Calculated properties

4H-CSi, Ti–As defect pair (Ti_Si–As_Si), global-minimum configuration found for each charge state by r²SCAN (remark: the pair may not be bound; not checked against measurements) → lowest principal value of the elastic dipole (positive if it expands the crystal) (charge +1, Fermi level at the valence band top) 4.8 eV, middle principal value of the elastic dipole (positive if it expands the crystal) (charge +1, Fermi level at the valence band top) 13.2 eV, highest principal value of the elastic dipole (positive if it expands the crystal) (charge +1, Fermi level at the valence band top) 13.5 eV